Simulation summary

1. HfCl₄ on clean anatase TiO₂(001), coverage 0.78 × 10¹⁴ cm⁻², molecular state: r2SCAN+rVV10 (remark: the real surface's reconstruction is left out; a bond of the surface opens) surface deformation energy 2.63 eV, deformation energy of the adsorbate 3.16 eV, interaction term of the adsorption energy, with adsorbate and surface in their deformed geometries -9.89 eV, non-local van der Waals contribution to the adsorption energy -0.53 eV, ΔZPE_ads 0.04 eV, top harmonic vibrational wavenumber of the adsorbate 375 1/cm
2. rutile SnO₂, migration of the Cl interstitial, path: the lowest for long-range travel along one line, charge +1: GGA-PBEsol (remark: a rival form or path lies close; not checked against measurements) lowest eigenvalue of the saddle-point elastic dipole tensor relative to the orientation-averaged ground state (positive for lattice expansion) -14.4 eV, intermediate principal value of the saddle-point elastic dipole tensor relative to the orientation-averaged ground state (positive = expansive) -9.1 eV, largest principal value of the saddle-point elastic dipole tensor relative to the orientationally averaged ground-state dipole tensor (positive for lattice expansion) 16.9 eV
3. hydrogenated amorphous silicon carbide (SiC:H) with 42% H (modelled as Si40C44H60), one CO molecule: r2SCAN on r2SCAN+rVV10 geometries (remark: not checked against measurements; the glass is a bond-switching model; for the intact gas, which may also react with the glass; in some cells a lower path may be missing) permeation energy barrier ΔE_perm (top of the easiest pathway through the glass, with the free gas as zero), median value for 5 cells 2.00 eV, diffusion energy barrier ΔE_diff (top of the easiest pathway through the glass, with the lowest-energy site as zero), median value for 5 cells 1.62 eV
4. gas-phase ion-pair formation e⁻ + Si(NiPr2) → Si⁻ + NiPr2⁺ (rearranged) + e⁻: B2GP-PLYP-D3(BJ)//ωB97X-D3(BJ) (remark: not checked against measurements) 0 K thermochemical limit for the reaction 7.69 eV
5. α-Al₂O₃, Ga substitutional on Al, charge +1, spin 1/2, about C1 symmetry, nucleus: O with 4 Al at 1.89 to 2.08 Å, 2.4 Å from the atom with the most spin: r2SCAN on HSE06 geometries ¹⁷O quadrupolar coupling constant CQ -3.28 MHz, net spin within the atom's Voronoi cell 0.285 electrons
6. one Al dopant at a first-layer Pd lattice site of the Pd(111) slab: r2SCAN+rVV10 on rescaled rev-vdW-DF2 geometries (remark: the same calculation in rev-vdW-DF2 missed its lab check on pure metals) formation energy of substitutional Al on the Pd site (referenced to the elemental solids) -2.75 eV, energy of the impurity at this site relative to the same kind of site 4.5 Å deep (negative means more stable here) 0.16 eV
7. the gas-phase reaction Ir(acac)(C4H6) → Ir(acac) + butadiene, C4H6: butadiene, acac: acetylacetonato: r2SCAN-D4//PBE0-D3(BJ) (remark: not checked against measurements) bond-breaking enthalpy at 298 K 407.9 kJ/mol
8. (2,4-dimethylpentadienyl)(ethylcyclopentadienyl)ruthenium adsorbed on dried amorphous SiO2, with strained, exposed Si and 1.4 free OH per nm², coverage 0.69 × 10¹⁴ cm⁻², molecular state: r2SCAN+rVV10 (remark: one small patch, and a learned potential made the glass; the surface is metastable, as it has a lower form) net Bader charge of the adsorbate 0.14 e, adsorption-induced change in vacuum level, ΔE_vac -1.97 eV
9. reaction CH₂CHCHCH* + O* → CH₂CHCHC* + OH* on the Rh(111) surface: rev-vdW-DF2 (remark: not checked against measurements) reaction energy at infinite separation of the adsorbed species 0.12 eV
10. In-Ga-O in the amorphous phase (In:Ga at. ratio 2:1), O atom (bonded to 2 In and 2 Ga; to 1 In and 2 Ga without the defect; 2.85 Å from the defect) at an O vacancy holding one H (charge -1; as H on metal; the missing O was bonded to 2 In and 1 Ga; nearest metals In at 1.4 Å, In at 1.9 Å, Ga at 2.2 Å, In at 3.4 Å and In at 3.4 Å): r²SCAN (remark: such values missed their lab check; a learned potential made the glass; metals trap two of the electrons, and in HSE06 such forms are almost never as stable as charge +1) ¹⁷O quadrupolar coupling constant C_Q 2.46 MHz, quadrupole asymmetry parameter η 0.54
11. β-Si3N4 (space group P63/m), H on N's site, 2c (on the threefold axis) N site, neutral, H relaxed off the site, 1e20 defects/cm³, averaged over directions: r2SCAN + T-matrix and Boltzmann transport (remark: this method missed its lab check; this method makes the pure crystal's conductivity far too high; rough, as an atom is too loosely held to be harmonic) additional thermal resistivity at 300 K 8.3 m K/kW
12. the fifth transition state in the aqueous cleavage of the Si-N bond of Si(NH2)3-NHSiF3 (a cluster model of silicon nitride) by acid hydrolysis with H3O⁺, 3 further explicit waters, etchant at 1 mol/L, associative path; at this point: Si-N breaks and H transfer: ωB97M-V/SMD//B3LYP-D4 Wiberg bond index of the Si–N bond to the leaving group 0.10, IAO net charge q(Si) of the central atom 1.81 e, q_IAO(leaving N) -1.25 e
13. Si-site S at the Σ11 symmetric tilt grain boundary with (113) boundary plane and [11̄0] tilt axis in fluorite NiSi₂, most stable solute configuration, Γ = 1/0.72 atoms/nm²: r²SCAN shortest S-Si distance from the solute 2.13 Å, shortest S-Ni distance from the solute 2.21 Å, Bader charge on the S solute atom -0.98 e, Voronoi volume of the S solute 16.2 Å^3
14. reaction Al(CH3CH(CH2)CH3)2(acac)* → Al(CH3CH(CH2)CH3)2* + acac* on Al-terminated θ-CuAl2(001), acac: acetylacetonate: rev-vdW-DF2 (remark: this method missed its lab check; DFT didn't follow the whole path) energy barrier for the surface reaction from the adsorbed initial state 1.57 eV, transition-state energy relative to the gas-phase reactant -0.48 eV
15. gas-phase AlH(NiPr₂) fragmenting into Al(NiPr₂) and atomic hydrogen: B2GP-PLYP-D3(BJ)//ωB97X-D3(BJ) (remark: not checked against measurements) dissociation energy at 0 K 1.72 eV
16. alpha-quartz GeO₂ (space group P3₁21, #152), Ru substitutional on Ge: DD-RSH-CAM distance between Ru and its nearest neighbor O in the +4 charge state 1.60 Å, displacement of Ru from the lattice site in charge state +4 0.05 Å, distance between Ru and its nearest neighbor O in the +3 charge state 1.61 Å, displacement of Ru from the lattice site in charge state +3 0.12 Å, distance between Ru and its nearest neighbor O in the +2 charge state 1.62 Å, displacement of Ru from the lattice site in charge state +2 0.12 Å
17. amorphous Ga2O3, Ga atom (bonded to 6 O; to 5 O without the defect; 3.77 Å from the defect) at an O vacancy holding one H (charge +1; as H on metal; the missing O was bonded to 3 Ga; nearest metals Ga at 1.9 Å, Ga at 2.2 Å, Ga at 2.3 Å, Ga at 3.3 Å and Ga at 3.7 Å): LAK on r2SCAN geometries (remark: such values missed their lab check; a learned potential made the glass) ⁷¹Ga C_Q 28.4 MHz
18. gaseous Ni(OH)(acac)⁺, doublet, cation of: (acetylacetonato)(hydroxo)nickel: PBE0-D3(BJ)//ωB97X-D3(BJ) (remark: a ground state's spin is unsure) change in electronic energy from doublet to quartet 0.04 eV
19. Si₂H₆* + Cl* → SiH₃SiH₂* + HCl* on Si-terminated RhSi(011) (MnP-type, b < a < c): rev-vdW-DF2 (remark: further bonds break past the saddle) Si-H bond length in the transition state (breaking bond) 2.20 Å, dTS(H-Cl), forming bond 1.49 Å, abs(ν_imag) at the TS, rigid slab 417 1/cm, q_ads(TS), net Bader charge -0.21 e, ZPE difference between transition state and initial state -0.09 eV
20. hcp Ru(0001) / Pmmn Cu3Al(100) junction, layers bottom-up, 4:1 surface cells, max. strain 2.6%, close-packed directions parallel: LAK + Landauer transport (remark: the same calculation in r2SCAN missed its lab check on sharp joins of pure metals; an idealized interface) specific resistance 1.30 fΩ m², mean electron reflection probability for incidence from the lower Ru 72.2 %, R̄ for electrons incident from the upper Cu₃Al 53.0 %, Landauer–Büttiker conductance per unit area 0.4814 ×10¹⁵ S/m²
21. solution-phase equilibrium C₂H₈N₂ + [Fe(H₂O)₆]²⁺ ⇌ [Fe(C₂H₈N₂)(H₂O)₄]²⁺ + 2 H₂O (solvent: water), ligand, in any protonation state: ethylenediamine: ωB97M-V/SMD//B3LYP-D4 with 12 explicit outer waters (remark: this method missed its lab check; the method's mean absolute error on like measurements is 1.8 log units; a structure keeps a stray imaginary mode) decadic logarithm of the complexation constant at 25 °C 8.3, standard-state reaction Gibbs free energy (25 °C) -47.3 kJ/mol
22. gas-phase reaction SiF3(SH) → SiF3 + SH: PBE0-D3(BJ) reactant Si-S distance to the leaving group 2.090 Å, summed Wiberg-Mayer bond order to the departing ligand 1.02, compliance-based force constant of the bond that breaks 289 N/m, q_Bader(LG), reactant (LG = leaving group) -0.66 e, vertical bond dissociation energy, electronic energy only 404 kJ/mol
23. a-InGaZnO (In:Ga:Zn = 1:3:2), O atom (bonded to 2 Ga and 2 Zn at 1.88 to 2.24 Å), sample 1, generated by quenching, no defect introduced: r²SCAN (remark: such values missed their lab check; a learned potential made the glass) ¹⁷O quadrupolar coupling constant C_Q 3.67 MHz, quadrupole asymmetry parameter η 0.32
24. low-density a-InGaZnO₄ (ρ = 4.75 g/cm³), O atom (bonded to 2 Ga and 1 Zn; 2.67 Å from the defect) at interstitial H (charge -1; as a hydroxyl; nearest metals Ga at 2.3 Å, Zn at 2.5 Å, Ga at 2.7 Å, Ga at 2.8 Å and Zn at 3.0 Å): LAK on r2SCAN geometries (remark: such values missed their lab check; a learned potential made the glass; it may ionize in a larger cell; metals trap two of the electrons, and in HSE06 such forms are almost never as stable as charge +1; includes a lasting rearrangement of the glass) ¹⁷O quadrupolar coupling constant C_Q 4.67 MHz
25. gas-phase dissociation n-C3F7I → CF3CFCF2I + F, parent molecule: heptafluoro-1-iodopropane: ωB97M-V//ωB97X-D3(BJ) (remark: not checked against measurements) dissociation energy at 0 K 4.92 eV
26. CH₃NHC adsorbed on the Ni(111) surface: rev-vdW-DF2 net Bader charge of the adsorbate -0.15 e, ΔΦ upon adsorption (1 adsorbate per 0.85 nm²) -1.19 eV, top harmonic vibrational frequency of the adsorbed species 3437 1/cm
27. tetragonal IrO₂ (space group P4₂/mnm, #136), one F atom captured by the Ir monovacancy, F next to 2 Ir and 1 O, host O displaced off the lattice sites, including the vacancy's formation, F taken from HF with release of H2, removed Ir referred to the pure element: RPBE on rescaled r2SCAN geometries (remark: not checked against measurements) solution energy without ZPE correction 6.10 eV, energy of dissolution (r2SCAN ZPVE included) 6.06 eV
28. In-Ga-O in the amorphous phase (In:Ga at. ratio 1:5), O atom (bonded to 3 Ga; 3.69 Å from the defect) at interstitial H (charge -1; as a hydroxyl; nearest metals Ga at 2.6 Å, Ga at 2.6 Å, In at 2.8 Å, Ga at 3.1 Å and Ga at 3.1 Å): LAK on r2SCAN geometries (remark: such values missed their lab check; a learned potential made the glass; metals trap two of the electrons, and in HSE06 such forms are almost never as stable as charge +1) ¹⁷O quadrupolar coupling constant C_Q 3.11 MHz
29. Si₀.₅Ge₀.₅(100) (2×1) reconstruction with one H on each atom of the dimers, etch step (*Ge)SiH3 + H(g) → *Ge• + SiH4(g) (H• breaking the last Si-Ge back bond, from the Si side; once the site has reacted with 2 H2), four-coordinate silicon site, initial bond distances 1.48, 1.48 and 1.49 Å to hydrogen and 2.39 Å to germanium, 1.22 nm² cell: RPBE//r2SCAN+rVV10 (remark: r2SCAN+rVV10 missed its lab check on barriers; its electronic state is in doubt; no saddle was found; one random arrangement of the alloy; semilocal DFT tends to lower or remove radicals' barriers) effective barrier including desorption, defined as the largest rise from any state to a later state 0.00 eV
30. interstitial H in non-crystalline In-Ga oxide of metal ratio In:Ga = 3:1, mean over samples: HSE06 (relaxed in HSE06) + transition-state theory with r2SCAN prefactors (remark: a learned potential made the glass; the activation energy is too high, to judge by measurements) log₁₀ Dq (cm² s⁻¹), q = +1, at 100 °C -18.0, log₁₀ Dq (cm² s⁻¹), q = +1, at 200 °C -14.5, log₁₀ Dq (cm² s⁻¹), q = +1, at 300 °C -12.3, log₁₀ Dq (cm² s⁻¹), q = +1, at 400 °C -10.7
31. 180° domain boundary on (112̄0) in wurtzite Al₀.₈₃₃Mg₀.₀₈₃Zr₀.₀₈₃N, armchair IDB, one random alloy configuration, 240 sites: LDA on r2SCAN+rVV10 geometries (remark: not checked against measurements) domain-wall energy 264 mJ/m², average activation energy per unit wall area for moving a flat domain wall by one step 219 mJ/m²
32. neutral F atom interacting with a neutral Rh atom in vacuum, lowest-energy state found, with respect to the isolated atoms: scalar-relativistic CCSD(T) (remark: not checked against measurements) V(r = 0.3 Å) 3086.2 eV, V(r = 0.35 Å) 2106.0 eV, V(r = 0.4 Å) 1498.7 eV, V(r = 0.45 Å) 1095.9 eV, V(r = 0.5 Å) 804.0 eV, V(r = 0.6 Å) 430.9 eV